{"formula": "MoPd3Si5", "sg": "No. 156", "case": "fixed MoNi3Si5 cell", "xc": "r²SCAN", "mean nearest-neighbour distance [Å]": 2.313, "⟨d⟩ from the Pd site to its 8 NNs [Å]": 2.366}
{"formula": "Co3AuAl4", "sg": "P3m1", "xc": "rVV10", "bulk modulus B [GPa]": 121}
{"formula": "Pt5GaAs", "sg": "No. 123", "xc": "r²SCAN+rVV10", "remark": "doubtful: it includes the strain energy of another functional's geometry", "formation energy from the elements [eV/atom]": -0.39}
{"formula": "RbAsBr4", "sg": "No. 5", "xc": "GGA-PBEsol", "mean first-shell distance at the Br site [Å]": 2.505}
{"formula": "Cu2ZnTiS2Se2", "sg": "Fmm2", "xc": "HSE", "volume per atom [Å3/atom]": 20.7}
{"formula": "CsTaCl6", "sg": "No. 148", "xc": "WC", "me* [mₑ]": 0.91}
{"formula": "SrCoF6", "sg": "R-3m", "xc": "HISS", "remark": "doubtful: the run may have ended in a false, metastable or unconverged electronic or spin state", "calculated bandgap [eV]": 0.00}
{"formula": "BaAg2C2O6", "sg": "No. 147", "case": "fixed PbAg2C2O6 cell", "xc": "HSE06+BSE", "binding energy of the lowest zero-momentum exciton [eV]": 1.140, "lowest optically allowed excitonic transition energy [eV]": 3.686, "real part of the complex refractive index at 589 nm with excitonic effects": 1.862}
{"formula": "ordered In0.2Ga0.4Al0.4P", "sg": "No. 21", "xc": "TM", "calculated bandgap [eV]": 1.54}
{"formula": "Ba2FeNbO6", "sg": "No. 123", "case": "33% unlike-species pairs, P4/mmm ordering", "xc": "mBEEF", "remark": "doubtful: it includes the strain energy of another functional's geometry", "ΔE relative to the Fm-3m configuration [meV/atom]": 32.48}
{"formula": "RbCaSbI6", "sg": "No. 149", "xc": "r²SCAN", "bulk modulus B [GPa]": 10}
{"formula": "ordered In0.5Al0.5Se0.25S0.75", "sg": "No. 12", "xc": "vdW-DF3-opt2", "remark": "doubtful: it includes the strain energy of another functional's geometry", "formation energy from the elements [eV/atom]": -0.83}